Formula, Space group, Method, Computed band gap [eV]
Pd2AgSn2, P3m1, r2SCAN meta-GGA, 0.0